DFT results

| Crystal | Space group | Case | Theory | Remark | Result |
|---|---|---|---|---|---|
| AgCr₄AlS₈ | #216 | neutral Cr vacancy defect (Vac_{Cr}), 28-atom cell | r²SCAN+rVV10 | not the ground state | total magnetic moment per cell 18 μ_B; maximum site-projected spin moment 2.871 μ_B |
| SnGe₃O₄ | #1 | - | r²SCAN+rVV10 | - | D_calc 5.095 g/cm³; average nearest-neighbor distance 1.940 Å; lattice parameter a 4.809 Å; b-axis lattice constant 5.110 Å; cell parameter along the c axis 5.323 Å; mean bond length at the Ge site for 3-fold coordination 1.927 Å |
| Cu3Au-type Pt₃In | - | substitutional Sb impurity at the Pt site (Sb_{Pt}), 1 in 24 | r2SCAN | - | ΔE_sub 0.0 eV |
| Y₂BiO₂ | #139 | substitutional S impurity at the O site (S_{O}), 1 in 10 | r2SCAN | - | ΔE_sub 4.9 eV |
| RuIr₄(101̄1) | #166 | 9.3 Å film | LDA | - | density of states N(E) averaged over approximately E_F ± 0.2 eV 1.175 states/eV per atom |
| CdSbSe₂I(110) | #12 | 7.9 Å film | HSE06 | - | VBM depth below vacuum 6.6 eV |
| Sc₃Pt₂Au | #123 | substitutional Pd impurity at the Pt site (Pd_{Pt}), 1 in 8 | HSE06 | - | ΔE_sub 0.6 eV |
| Ba₂PtCuZn₆ | #166 | - | HSE06 | - | computed band-gap energy 0.0 eV |